Relaxed structures from a DFT study of a Si vacancy near the interface of SiO2 on Si(111)

They can include metastable forms and reference structures, such as a clean host or a free molecule. Learned potentials proposed many of the starting structures, and made any amorphous part.

A periodic cell (H6O85Si181, charge -1, net moment 1 μB), relaxed in HSE06:
272
Lattice="11.5491 0 0 0 13.3358 0 -0.2515 0.7446 30.4363" pbc="T T T"
Si 9.53 3.612 0.573
Si 7.572 0.201 0.653
Si 11.424 0.28 0.705
Si 0.016 6.892 0.713
Si 3.74 6.924 0.708
Si 9.573 10.248 0.679
Si 1.83 10.273 0.747
Si 5.583 10.322 0.709
Si 3.758 0.391 0.796
Si 1.943 3.452 0.756
Si 5.656 3.59 0.838
Si 7.612 6.843 0.827
Si 7.629 2.457 1.414
Si 7.571 9.157 1.36
Si 11.444 2.503 1.459
Si 1.881 5.721 1.485
Si 9.598 5.8 1.488
Si 3.726 9.135 1.535
Si 11.472 9.123 1.505
Si 1.828 12.518 1.457
Si 5.644 12.515 1.522
Si 9.514 12.47 1.467
Si 5.646 5.817 1.567
Si 3.8 2.497 1.775
Si 7.617 2.47 3.803
Si 11.441 2.495 3.838
Si 9.558 5.803 3.847
Si 7.585 9.155 3.769
Si 1.817 12.497 3.829
Si 9.514 12.483 3.831
Si 1.841 5.776 3.857
Si 5.657 5.822 3.906
Si 3.735 9.136 3.889
Si 11.444 9.133 3.86
Si 5.657 12.495 3.876
Si 3.761 2.488 4.063
Si 9.523 1.369 4.634
Si 7.609 4.699 4.609
Si 9.498 8.037 4.619
Si 3.726 11.374 4.646
Si 7.59 11.366 4.619
Si 11.44 11.371 4.618
Si 1.791 1.363 4.679
Si 5.712 1.364 4.693
Si 3.748 4.725 4.737
Si 11.457 4.698 4.667
Si 1.806 8.004 4.658
Si 5.68 8.051 4.653
Si 1.793 1.363 7.034
Si 5.69 1.365 7.037
Si 9.513 1.377 7
Si 7.6 4.71 6.974
Si 11.438 4.707 7.021
Si 1.791 8.01 7.026
Si 5.673 8.044 7.014
Si 9.495 8.038 6.995
Si 3.73 11.372 7.006
Si 7.594 11.373 6.987
Si 11.431 11.375 6.979
Si 3.741 4.719 7.068
Si 11.415 0.249 7.809
Si 3.738 0.262 7.799
Si 7.604 0.254 7.813
Si 1.805 3.593 7.808
Si 5.685 3.6 7.785
Si 9.505 3.603 7.791
Si 3.739 6.941 7.82
Si 7.585 6.919 7.815
Si 11.394 6.918 7.84
Si 1.793 10.248 7.766
Si 5.666 10.269 7.781
Si 9.512 10.264 7.786
Si 5.688 3.606 10.129
Si 1.785 10.243 10.118
Si 5.67 10.267 10.133
Si 3.734 0.266 10.162
Si 7.59 0.274 10.172
Si 11.409 0.257 10.167
Si 1.8 3.602 10.153
Si 9.491 3.615 10.15
Si 3.732 6.931 10.172
Si 7.573 6.919 10.192
Si 11.359 6.904 10.226
Si 9.513 10.277 10.153
Si 3.753 2.519 10.896
Si 11.408 2.496 10.916
Si 1.786 5.828 10.93
Si 3.726 9.167 10.893
Si 7.595 9.163 10.937
Si 1.794 12.462 10.899
Si 5.666 12.479 10.931
Si 7.593 2.504 10.964
Si 5.647 5.8 10.976
Si 11.414 9.144 10.966
Si 9.485 12.49 10.987
Si 9.425 5.778 11.101
Si 3.773 2.551 13.237
Si 3.723 9.17 13.229
Si 1.787 12.456 13.244
Si 11.408 2.509 13.259
Si 7.581 2.551 13.328
Si 1.748 5.837 13.277
Si 5.617 5.781 13.344
Si 11.403 9.142 13.334
Si 7.604 9.164 13.296
Si 5.663 12.464 13.284
Si 9.461 12.523 13.358
Si 9.325 5.727 13.54
Si 1.838 1.39 13.836
Si 5.678 1.368 13.977
Si 5.647 8.051 13.951
Si 3.725 11.371 14.038
Si 9.504 1.431 14.142
Si 11.395 4.716 14.09
Si 3.644 4.761 14.146
Si 1.828 8.057 14.054
Si 11.383 11.389 14.084
Si 9.476 8.008 14.153
Si 7.559 11.361 14.184
Si 7.314 4.616 14.54
Si 1.949 1.399 16.115
Si 5.787 1.498 16.294
Si 5.805 8.054 16.252
Si 0.023 4.74 16.419
Si 1.933 8.104 16.403
Si 3.782 11.417 16.384
Si 11.39 11.439 16.438
Si 9.612 1.571 16.521
Si 3.836 4.799 16.548
Si 9.533 8.003 16.516
Si 7.572 11.391 16.597
Si 6.025 3.848 16.676
Si 7.603 6.703 17.023
Si 0.062 13.72 17.046
Si 3.857 13.687 17.005
Si 1.8 10.351 17.092
Si 1.897 3.496 17.155
Si 0.019 6.981 17.155
Si 5.604 10.18 17.247
Si 7.661 13.717 17.153
Si 9.57 3.893 17.312
Si 3.928 7.108 17.259
Si 9.517 10.218 17.294
O 6.449 4.087 18.275
H 3.796 13.723 18.483
O 0.542 0.524 18.631
O 7.067 6.586 18.622
O 1.651 3.014 18.738
O 1.681 10.354 18.727
O 7.454 0.546 18.788
O 4.188 7.461 18.882
O 5.3 9.873 18.865
O 9.569 10.012 18.944
O 9.982 3.891 18.953
Si 6.721 5.216 19.427
Si 1.238 1.668 19.534
Si 0.248 6.858 19.48
H 1.321 5.891 19.807
Si 4.597 8.744 19.815
O 10.376 6.288 20.096
O 0.678 8.314 20.116
Si 1.678 9.594 20.139
O 8.014 11.715 20.134
Si 9.639 4.835 20.22
Si 8.063 13.323 20.154
O 2.546 1.061 20.271
O 8.028 4.899 20.314
O 9.57 0.507 20.353
Si 8.942 10.418 20.369
O 5.462 5.266 20.491
O 3.21 9.228 20.496
O 0.177 1.956 20.719
O 8.042 9.266 21.049
O 5.59 8.476 21.094
O 1.185 10.666 21.236
Si 10.695 0.927 21.42
O 10.111 10.74 21.415
O 7.232 13.854 21.401
O 4.778 1.354 21.546
O 10.108 4.217 21.624
Si 3.181 1.427 21.696
O -0.097 12.925 21.906
Si 6.762 9.127 22.022
Si -0.065 11.315 22
O 2.74 2.923 22.14
Si 5.283 5.431 22.105
Si 6.04 0.84 22.392
O 1.48 6.717 22.501
O 6.692 6.043 22.588
O 4.018 6.344 22.619
O 6.334 10.561 22.633
O 10.104 1.788 22.666
Si 10.479 3.354 22.912
O 5.213 4.033 22.92
H 0.675 7.089 22.858
O 2.667 13.748 22.857
O 5.592 12.906 23.248
O 0.474 3.512 23.263
O 7.155 8.336 23.401
O 6.573 1.917 23.454
Si 2.034 3.381 23.526
Si 2.654 6.29 23.529
O 0.039 10.874 23.539
Si 7.056 6.821 23.941
Si 6.058 11.522 23.888
Si 5.991 3.257 24.099
O 2.576 4.778 24.067
O 9.741 3.929 24.217
Si 2.287 0.686 24.411
O 8.446 6.262 24.588
O 2.344 2.274 24.66
O 0.775 13.571 24.694
O 7.23 4.021 24.765
O 4.84 11.029 24.819
O 2.417 7.141 24.915
Si 0.74 10.575 24.946
O 7.34 11.734 24.872
H 9.877 13.083 24.894
O 5.835 6.565 25.002
O 2.319 10.878 24.956
Si 8.648 4.711 25.07
O 0.617 9.005 25.244
O 4.968 2.948 25.312
O 3.336 13.239 25.359
Si 3.567 11.654 25.59
Si 11.129 13.038 25.644
Si 1.515 7.912 26.021
O 0.022 11.518 26.045
Si 7.549 11.964 26.462
O 9.038 4.627 26.638
Si 5.765 6.258 26.597
Si 5.076 3.272 26.89
O 0.386 7.131 26.921
O 8.953 11.292 26.908
O 7.536 13.528 26.851
O 5.819 4.706 27.028
O 10.986 13.939 26.965
O 7.062 7.029 27.128
O 2.51 8.563 27.122
O 4.399 6.8 27.232
O 3.776 11.442 27.183
O 6.378 11.255 27.289
O 5.904 2.109 27.628
O 3.641 3.332 27.607
O 10.911 3.135 27.791
O 10.655 9.364 27.775
O 1.567 1.796 27.928
O 8.466 2.396 27.86
Si 9.401 3.694 27.91
Si 7.275 1.341 27.954
Si -0.029 1.656 28.048
O 9.5 7.041 28.038
Si 10.94 7.776 28.037
Si 3.781 8.069 27.992
O 4.902 9.22 28.021
Si 5.025 10.825 28.013
Si 9.334 10.256 28.086
O 8.097 9.218 28.232
Si 8.003 7.61 28.266
Si 2.691 2.648 28.709
O 9.227 4.424 29.349
O 7.226 0.744 29.45
O 11.098 1.088 29.497
O 0.008 7.601 29.515
O 3.381 7.676 29.497
O 9.484 11.068 29.47
O 5.058 11.327 29.536
O 3.502 1.585 29.634
O 1.986 3.822 29.596
O 7.323 7.207 29.658
H 1.59 10.978 29.692
H 5.244 4.336 29.794

A periodic cell (H6O85Si181), relaxed in HSE06:
272
Lattice="11.5491 0 0 0 13.3358 0 -0.2515 0.7446 30.4363" pbc="T T T"
Si 9.53 3.612 0.571
Si 7.576 0.199 0.656
Si 11.424 0.278 0.705
Si 0.015 6.889 0.71
Si 3.738 6.924 0.711
Si 9.572 10.245 0.679
Si 1.83 10.27 0.747
Si 5.582 10.317 0.709
Si 3.758 0.387 0.794
Si 1.944 3.449 0.751
Si 5.656 3.587 0.836
Si 7.611 6.841 0.828
Si 7.629 2.456 1.411
Si 7.571 9.154 1.36
Si 11.444 2.501 1.456
Si 1.879 5.717 1.481
Si 9.597 5.798 1.488
Si 3.725 9.135 1.538
Si 11.471 9.12 1.502
Si 1.828 12.515 1.455
Si 5.645 12.511 1.517
Si 9.516 12.466 1.469
Si 5.645 5.814 1.564
Si 3.8 2.494 1.771
Si 7.617 2.466 3.8
Si 11.441 2.491 3.834
Si 9.556 5.8 3.845
Si 7.585 9.152 3.767
Si 1.817 12.493 3.827
Si 9.516 12.478 3.832
Si 1.839 5.772 3.852
Si 5.655 5.819 3.903
Si 3.734 9.133 3.889
Si 11.443 9.13 3.856
Si 5.657 12.489 3.871
Si 3.76 2.483 4.06
Si 9.523 1.365 4.63
Si 7.608 4.695 4.605
Si 5.68 8.048 4.648
Si 9.498 8.034 4.614
Si 3.727 11.371 4.646
Si 7.59 11.362 4.615
Si 11.442 11.367 4.619
Si 1.791 1.358 4.675
Si 5.711 1.359 4.686
Si 3.746 4.721 4.73
Si 11.455 4.694 4.662
Si 1.804 8 4.652
Si 1.792 1.357 7.03
Si 5.688 1.357 7.029
Si 9.513 1.371 6.997
Si 7.598 4.705 6.969
Si 11.437 4.703 7.016
Si 1.788 8.007 7.02
Si 5.672 8.041 7.008
Si 9.494 8.036 6.99
Si 3.731 11.367 7.005
Si 7.595 11.367 6.984
Si 11.434 11.369 6.982
Si 3.737 4.715 7.06
Si 7.602 0.247 7.805
Si 11.416 0.245 7.808
Si 3.737 0.256 7.796
Si 1.802 3.587 7.8
Si 5.68 3.593 7.769
Si 9.504 3.598 7.783
Si 3.736 6.938 7.807
Si 7.583 6.916 7.805
Si 11.393 6.914 7.832
Si 1.798 10.242 7.77
Si 5.668 10.264 7.779
Si 9.513 10.26 7.785
Si 1.795 3.596 10.145
Si 5.677 3.597 10.111
Si 9.491 3.607 10.142
Si 1.795 10.235 10.124
Si 5.676 10.26 10.133
Si 3.733 0.258 10.16
Si 7.586 0.263 10.163
Si 11.41 0.252 10.167
Si 3.727 6.929 10.156
Si 7.568 6.917 10.18
Si 11.36 6.904 10.218
Si 9.515 10.272 10.153
Si 3.747 2.512 10.89
Si 7.584 2.497 10.936
Si 11.406 2.491 10.915
Si 1.785 5.822 10.917
Si 5.638 5.792 10.944
Si 3.74 9.157 10.9
Si 7.6 9.156 10.941
Si 1.794 12.454 10.901
Si 5.664 12.472 10.933
Si 11.418 9.141 10.964
Si 9.484 12.489 10.984
Si 9.422 5.774 11.077
Si 3.76 2.542 13.231
Si 3.747 9.151 13.241
Si 1.787 12.444 13.246
Si 7.565 2.509 13.294
Si 11.406 2.504 13.261
Si 1.747 5.835 13.261
Si 5.596 5.769 13.304
Si 11.412 9.138 13.333
Si 7.614 9.155 13.303
Si 5.659 12.447 13.29
Si 9.457 12.518 13.356
Si 9.321 5.721 13.51
Si 1.832 1.378 13.843
Si 5.658 1.355 13.976
Si 5.674 8.018 13.973
Si 1.839 8.05 14.043
Si 3.723 11.352 14.048
Si 9.492 1.435 14.136
Si 11.391 4.721 14.073
Si 3.633 4.751 14.143
Si 9.49 7.993 14.15
Si 11.379 11.388 14.085
Si 7.562 11.354 14.188
Si 7.294 4.577 14.44
Si 1.943 1.38 16.123
Si 5.758 1.495 16.293
Si 5.916 7.897 16.275
Si 0.043 4.805 16.402
Si 1.999 8.14 16.383
Si 3.823 11.368 16.396
Si 11.38 11.479 16.438
Si 9.527 1.657 16.514
Si 9.625 8.014 16.514
Si 3.788 4.806 16.555
Si 7.593 11.391 16.599
Si 5.96 3.841 16.714
Si 3.857 13.653 17.024
Si 0.019 0.449 17.059
Si 1.802 10.374 17.094
Si 1.871 3.477 17.168
Si 7.821 6.599 17.169
Si 0.11 7.03 17.183
Si 5.679 10.099 17.244
Si 7.627 13.732 17.174
Si 9.556 4.064 17.297
Si 3.966 7.101 17.282
Si 9.535 10.227 17.317
O 6.446 4.109 18.292
H 3.802 13.702 18.503
O 0.515 0.545 18.635
O 1.613 3.026 18.748
O 7.166 6.557 18.705
O 1.599 10.288 18.718
O 7.424 0.557 18.803
O 9.911 3.99 18.917
O 4.203 7.456 18.905
O 5.348 9.839 18.858
O 9.586 9.973 18.955
Si 6.717 5.194 19.497
Si 0.225 6.853 19.519
Si 1.218 1.676 19.557
Si 4.617 8.748 19.832
H 1.222 5.817 19.874
O 10.301 6.346 20.066
O 8.033 11.705 20.076
O 0.761 8.246 20.248
Si 1.68 9.603 20.16
Si 8.049 13.312 20.158
O 9.548 0.522 20.348
O 2.534 1.07 20.272
Si 9.615 4.872 20.253
O 8.004 4.837 20.399
Si 8.945 10.409 20.373
O 5.441 5.278 20.517
O 3.227 9.27 20.479
O 0.151 1.963 20.727
O 5.587 8.489 21.118
O 8.032 9.273 21.056
O 1.177 10.685 21.233
Si 10.663 0.94 21.43
O 10.11 10.742 21.414
O 7.211 13.786 21.417
O 4.773 1.341 21.537
O 10.192 4.239 21.594
Si 3.177 1.426 21.703
H 1.374 7.303 21.937
O -0.127 12.937 21.911
Si 6.761 9.15 22.048
Si -0.075 11.327 22.016
O 2.743 2.924 22.142
Si 5.26 5.458 22.142
Si 6.03 0.836 22.402
O 6.671 6.083 22.598
O 3.99 6.371 22.631
O 1.353 6.609 22.599
O 6.338 10.597 22.625
O 10.054 1.818 22.651
Si 10.486 3.372 22.911
O 5.199 4.057 22.945
O 2.659 13.742 22.855
O 0.475 3.441 23.288
O 5.575 12.929 23.291
O 6.585 1.946 23.414
O 7.14 8.367 23.427
Si 2.04 3.368 23.539
Si 2.618 6.286 23.544
O 0.04 10.882 23.546
Si 6.056 11.535 23.904
Si 7.04 6.847 23.963
Si 6 3.265 24.102
O 2.552 4.774 24.077
O 9.737 3.984 24.183
Si 2.295 0.679 24.418
O 8.429 6.29 24.602
O 2.382 2.265 24.666
O 0.777 13.584 24.696
O 7.238 4.035 24.758
O 4.841 11.014 24.821
O 2.434 7.152 24.922
O 2.319 10.875 24.945
O 7.342 11.74 24.877
H 9.883 13.085 24.889
O 5.816 6.576 25.013
Si 0.74 10.575 24.957
Si 8.65 4.739 25.069
O 4.991 2.924 25.315
O 0.611 9.012 25.261
O 3.342 13.226 25.358
Si 3.567 11.641 25.592
Si 11.131 13.045 25.646
Si 1.508 7.909 26.019
O 0.029 11.529 26.05
Si 7.551 11.966 26.47
O 9.049 4.631 26.631
Si 5.754 6.255 26.608
Si 5.08 3.261 26.894
O 0.384 7.124 26.921
O 8.954 11.29 26.911
O 7.543 13.53 26.855
O 5.817 4.699 27.023
O 10.976 13.948 26.964
O 7.055 7.021 27.134
O 2.504 8.559 27.126
O 3.773 11.43 27.185
O 4.39 6.786 27.253
O 6.376 11.259 27.292
O 5.904 2.102 27.643
O 3.64 3.322 27.6
O 10.912 3.139 27.797
O 10.654 9.361 27.78
O 1.564 1.791 27.929
O 8.463 2.406 27.857
Si 9.403 3.7 27.908
Si 7.281 1.343 27.958
Si -0.031 1.658 28.05
O 9.496 7.038 28.037
Si 10.938 7.771 28.035
Si 3.773 8.067 27.994
O 4.904 9.211 28.015
Si 5.025 10.816 28.013
Si 9.333 10.252 28.087
O 8.093 9.217 28.23
Si 8 7.608 28.267
Si 2.691 2.643 28.705
O 9.226 4.429 29.348
O 7.242 0.742 29.455
O 11.096 1.087 29.499
O 0.004 7.594 29.515
O 3.374 7.687 29.504
O 9.48 11.065 29.472
O 5.056 11.315 29.537
O 3.501 1.581 29.634
O 1.989 3.818 29.595
O 7.323 7.208 29.662
H 1.592 10.974 29.692
H 5.243 4.333 29.793

A periodic cell (H6O85Si181, charge -1, net moment 1 μB), relaxed in HSE06:
272
Lattice="11.5491 0 0 0 13.3358 0 -0.2515 0.7446 30.4363" pbc="T T T"
Si 9.547 3.641 0.568
Si 7.594 0.232 0.654
Si 11.44 0.31 0.702
Si 0.032 6.922 0.728
Si 3.757 6.954 0.726
Si 1.848 10.305 0.744
Si 9.587 10.279 0.681
Si 5.597 10.356 0.7
Si 3.778 0.423 0.795
Si 1.964 3.482 0.753
Si 5.677 3.624 0.841
Si 7.625 6.876 0.846
Si 7.648 2.489 1.415
Si 7.586 9.193 1.365
Si 11.463 2.534 1.454
Si 1.899 5.748 1.495
Si 9.614 5.828 1.493
Si 3.746 9.171 1.532
Si 11.49 9.157 1.504
Si 5.665 12.547 1.519
Si 9.533 12.5 1.471
Si 1.847 12.552 1.452
Si 5.662 5.847 1.584
Si 3.821 2.529 1.774
Si 7.643 2.504 3.804
Si 11.467 2.528 3.835
Si 7.611 9.195 3.773
Si 1.843 12.534 3.824
Si 9.54 12.516 3.832
Si 1.869 5.807 3.864
Si 9.583 5.834 3.851
Si 5.682 5.856 3.919
Si 3.766 9.178 3.881
Si 11.472 9.169 3.857
Si 5.685 12.532 3.873
Si 3.788 2.522 4.063
Si 9.549 1.401 4.631
Si 7.636 4.731 4.615
Si 1.842 8.043 4.642
Si 9.527 8.072 4.616
Si 3.755 11.415 4.641
Si 7.616 11.405 4.627
Si 11.469 11.407 4.616
Si 1.818 1.398 4.678
Si 5.74 1.401 4.696
Si 11.483 4.729 4.67
Si 3.776 4.756 4.747
Si 5.706 8.09 4.651
Si 1.824 1.399 7.034
Si 5.722 1.406 7.043
Si 9.544 1.41 6.997
Si 7.631 4.745 6.978
Si 11.473 4.74 7.023
Si 1.842 8.057 7.002
Si 5.705 8.088 7.008
Si 9.534 8.076 6.991
Si 3.764 11.418 6.998
Si 7.625 11.418 6.997
Si 11.466 11.412 6.976
Si 3.775 4.753 7.077
Si 3.77 0.302 7.804
Si 7.634 0.301 7.829
Si 11.447 0.285 7.807
Si 1.839 3.627 7.813
Si 5.72 3.637 7.802
Si 9.537 3.632 7.789
Si 3.777 6.979 7.816
Si 7.616 6.961 7.799
Si 11.457 6.964 7.805
Si 1.835 10.29 7.757
Si 5.694 10.312 7.781
Si 9.547 10.303 7.781
Si 9.531 3.647 10.145
Si 1.835 10.286 10.106
Si 5.698 10.31 10.132
Si 9.552 10.312 10.145
Si 3.769 0.306 10.169
Si 7.622 0.327 10.197
Si 11.443 0.289 10.165
Si 1.839 3.633 10.16
Si 5.725 3.649 10.152
Si 3.778 6.968 10.167
Si 7.612 6.97 10.167
Si 11.459 6.964 10.174
Si 11.445 2.525 10.915
Si 3.79 2.555 10.916
Si 1.849 5.853 10.95
Si -0.08 9.192 10.947
Si 3.764 9.199 10.901
Si 7.625 9.209 10.919
Si 1.829 12.499 10.9
Si 5.697 12.521 10.947
Si 7.629 2.561 11.013
Si 5.691 5.849 10.98
Si 9.525 5.855 10.967
Si 9.517 12.524 10.983
Si 3.769 9.192 13.24
Si 1.818 12.489 13.245
Si -0.103 2.537 13.259
Si 3.803 2.583 13.263
Si 1.857 5.847 13.312
Si 9.519 5.885 13.332
Si -0.079 9.191 13.311
Si 7.639 9.203 13.268
Si 5.697 12.515 13.305
Si 7.634 2.628 13.405
Si 5.676 5.869 13.352
Si 9.486 12.539 13.351
Si 1.866 1.413 13.857
Si 5.702 1.429 14.025
Si 5.699 8.116 14.018
Si 3.749 11.393 14.038
Si 9.543 1.444 14.137
Si -0.092 4.751 14.061
Si 1.87 8.073 14.068
Si 9.543 8.101 14.11
Si 11.418 11.421 14.079
Si 3.756 4.761 14.223
Si 7.582 11.383 14.185
Si 7.598 4.878 14.299
Si 1.9 1.356 16.139
Si 5.662 1.28 16.345
Si 5.96 7.991 16.314
Si -0.072 4.747 16.406
Si 9.304 7.888 16.433
Si 1.93 7.992 16.421
Si 3.72 11.282 16.38
Si 11.343 11.354 16.434
Si 9.565 1.458 16.513
Si 7.556 11.326 16.599
Si 3.763 4.711 16.664
Si 7.49 4.776 16.757
Si 3.738 13.513 17.033
Si -0.113 6.994 17.111
Si 1.738 10.226 17.079
Si 0.03 13.637 17.066
Si 5.672 3.417 17.243
Si 1.774 3.474 17.162
Si 5.586 10.11 17.244
Si 7.608 13.622 17.168
Si 9.567 3.731 17.31
Si 4.018 7.051 17.27
Si 9.463 10.084 17.26
O 6.973 5.694 18.135
H 3.717 13.58 18.511
O 0.513 0.476 18.647
O 1.519 3.005 18.743
O 1.571 10.241 18.716
O 7.446 0.515 18.795
O 5.921 3.471 18.906
O 9.835 3.831 18.948
O 4.253 7.432 18.89
O 5.265 9.873 18.876
O 9.544 9.902 18.92
Si 0.1 6.796 19.433
Si 1.186 1.641 19.545
Si 6.527 4.868 19.504
H 1.121 5.769 19.767
Si 4.583 8.733 19.825
O 10.209 6.249 20.035
Si 1.622 9.514 20.137
O 8.024 11.666 20.075
Si 9.504 4.787 20.22
O 0.68 8.17 20.185
Si 8.043 13.271 20.158
O 2.53 1.086 20.254
Si 8.93 10.358 20.337
O 7.891 4.803 20.369
O 9.537 13.815 20.381
O 3.16 9.156 20.476
O 5.371 5.378 20.55
O 0.141 1.911 20.741
O 8.008 9.242 21.048
O 5.554 8.511 21.127
O 1.146 10.59 21.235
O 10.093 10.69 21.387
O 7.191 13.756 21.408
Si 10.662 0.887 21.451
O 4.762 1.348 21.533
O 10.05 4.172 21.593
Si 3.168 1.447 21.681
H 1.432 7.174 21.798
O -0.128 12.876 21.91
Si 6.74 9.159 22.043
Si -0.095 11.263 22.001
O 2.74 2.946 22.126
Si 5.24 5.51 22.165
Si 6.024 0.849 22.387
O 6.668 6.102 22.615
O 1.345 6.735 22.646
O 6.333 10.615 22.622
O 10.077 1.765 22.688
O 3.981 6.423 22.68
O 2.642 13.766 22.837
Si 10.45 3.343 22.899
O 5.18 4.099 22.959
O 0.452 3.491 23.212
O 5.575 12.96 23.31
O 6.583 1.981 23.377
O 7.13 8.391 23.435
Si 2.01 3.395 23.505
O 0.012 10.846 23.545
Si 2.599 6.322 23.564
Si 6.05 11.554 23.897
Si 7.05 6.869 23.968
Si 5.994 3.288 24.088
O 2.521 4.796 24.059
O 9.734 3.951 24.2
Si 2.269 0.702 24.394
O 2.331 2.291 24.641
O 8.44 6.295 24.596
O 0.755 13.591 24.672
O 7.233 4.046 24.76
O 4.83 11.04 24.816
O 2.306 10.889 24.941
O 7.338 11.749 24.875
H 9.862 13.103 24.907
O 5.832 6.606 25.028
O 2.419 7.14 24.97
Si 0.727 10.577 24.953
Si 8.651 4.741 25.061
O 4.994 2.929 25.308
O 0.605 9.022 25.296
O 3.313 13.251 25.344
Si 3.552 11.667 25.579
Si 11.123 13.059 25.641
Si 1.499 7.918 26.05
O 0.019 11.543 26.041
Si 7.548 11.979 26.465
O 9.051 4.653 26.628
Si 5.764 6.276 26.616
Si 5.087 3.278 26.883
O 8.95 11.303 26.912
O 7.542 13.544 26.855
O 5.819 4.716 27.018
O 0.375 7.132 26.95
O 10.996 13.964 26.962
O 7.065 7.036 27.154
O 2.497 8.57 27.155
O 3.767 11.461 27.174
O 4.403 6.812 27.265
O 6.372 11.273 27.285
O 5.913 2.125 27.64
O 3.648 3.342 27.592
O 8.477 2.421 27.84
O 10.922 3.16 27.789
O 10.651 9.38 27.794
O 1.575 1.816 27.939
Si 9.411 3.719 27.9
Si 7.29 1.363 27.953
Si -0.021 1.68 28.047
Si 3.777 8.086 28.009
O 4.893 9.244 28.027
Si 5.016 10.848 28.008
O 9.497 7.058 28.078
Si 10.938 7.792 28.06
Si 9.331 10.274 28.094
O 8.093 9.239 28.247
Si 8 7.63 28.289
Si 2.704 2.673 28.706
O 9.233 4.441 29.344
O 7.257 0.773 29.453
O 11.1 1.114 29.496
O 0.019 7.626 29.533
O 3.393 7.697 29.519
O 9.486 11.097 29.472
O 5.06 11.36 29.529
O 3.521 1.615 29.634
O 2.008 3.852 29.594
O 7.315 7.235 29.681
H 1.609 11.011 29.689
H 5.266 4.378 29.796
